SG4 predicts that hexagonal CaAuSb (space group #186) has a DOS within ~0.2 eV of E_F of 0.116 states/eV per atom.
HSE06 gives the (001) tetragonal CuIn4 surface (space group #125) (5.8 Å thick film) a DOS within ~0.2 eV of E_F of 0.374 states/eV per atom.
PBEsol predicts that the (101) tetragonal Mg3IrAu2 surface (space group #123) (15.0 Å thick film) has a DOS within ~0.2 eV of E_F of 0.411 states/eV per atom.
HSE06 predicts that VAu (space group P21/m) has a DOS within ~0.2 eV of E_F of 0.568 states/eV per atom and an average Fermi velocity of 4.896 10⁵ m/s.
HSEsol predicts that the (110) tetragonal Ag5Al2 surface (space group #139) (10.8 Å thick film) has a DOS within ~0.2 eV of E_F of 0.293 states/eV per atom.
PBEsol gives a film with its surfaces parallel to the (11-20) planes of Ir2CoAl (around 8 Å in thickness) a DOS within ~0.2 eV of E_F of 1.164 states/eV per atom, an electron spin polarization in an energy window around E_F of -18.53 % and a maximum atom-resolved spin moment of 1.425 Bohr magnetons.
r2SCAN gives the (001) surface of FeZn2 (space group Cmcm) (8.4 Å film) a DOS within ~0.2 eV of E_F of 0.526 states/eV per atom, an electron spin polarization in an energy window around E_F of -44.96 % and a maximum atom-resolved spin moment of 3.016 Bohr magnetons.
PBEsol predicts that the (11-20) trigonal VMo2CrN4 surface (space group #156) (5.5 Å thick film) has a DOS within ~0.2 eV of E_F of 0.714 states/eV per atom.
BEEF-vdW gives tetragonal Sn5As4P (space group #139) (remark: doubtful) a DOS within ~0.2 eV of E_F of 0.418 states/eV per atom.
MS-B86bl gives the (110) tetragonal Zr3Au surface (space group #123) (6.8 Å thick film) a DOS within ~0.2 eV of E_F of 1.371 states/eV per atom.
HSE06 predicts that Hf2NiP (space group P21/m) has a DOS within ~0.2 eV of E_F of 0.365 states/eV per atom.
TM predicts that monoclinic LaRhGe (space group #12) has a DOS within ~0.2 eV of E_F of 0.483 states/eV per atom.
SG4 predicts that a (001) film of BaIrAs2 (about 11 Å thick (on the ordered crystal's own axes), with Ru for the outermost Ir) has a DOS within ~0.2 eV of E_F of 0.449 states/eV per atom.
r2SCAN+SOC predicts that the (0001) surface of Ag8Cu (space group R-3) (20.8 Å film) has a DOS within ~0.2 eV of E_F of 0.270 states/eV per atom.
HSE06 gives the (10-10) surface of PtCu2 (space group P-3m1) (4.6 Å film) a DOS within ~0.2 eV of E_F of 0.408 states/eV per atom.
r2SCAN+SOC predicts that the (110) tetragonal AuZn2Ga surface (space group #123) (9.8 Å thick film) has a DOS within ~0.2 eV of E_F of 0.230 states/eV per atom.
HSE06 predicts that hexagonal TiCoGe (space group #186) has a DOS within ~0.2 eV of E_F of 0.611 states/eV per atom.
BLYP predicts that a film with its surfaces parallel to the (001) planes of Ta4Au (~11 Å thick ({110} of the parent cubic lattice), outermost Ta replaced by V) has a DOS within ~0.2 eV of E_F of 1.431 states/eV per atom.
r2SCAN predicts that the (110) cubic MgSc2Ir surface (space group #225) (7.0 Å thick film) has a DOS within ~0.2 eV of E_F of 0.966 states/eV per atom.
PBEsol predicts that the (100) tetragonal Mg7InSn2 surface (space group #139) (9.6 Å thick film) has a DOS within ~0.2 eV of E_F of 0.324 states/eV per atom.
r2SCAN+D3(BJ) predicts that a two-dimensional crystal of monoclinic TiSn2TaS8 (space group #10) (thickness of 2 layers) (remark: doubtful) has a DOS within ~0.2 eV of E_F of 0.170 states/eV per atom.
r2SCAN+rVV10 predicts that the (100) tetragonal BaMnCoP2 surface (space group #119) (3.8 Å thick film) has a DOS within ~0.2 eV of E_F of 0.522 states/eV per atom, an electron spin polarization in an energy window around E_F of -1.31 % and a maximum atom-resolved spin moment of 3.749 Bohr magnetons.
r2SCAN+rVV10 gives the (001) monoclinic La2NiAgZn surface (space group #11) (20.7 Å thick film) a DOS within ~0.2 eV of E_F of 0.710 states/eV per atom.
HISS predicts that the (111) cubic Mn3Rh surface (space group #221) (4.1 Å thick film) has a DOS within ~0.2 eV of E_F of 0.653 states/eV per atom.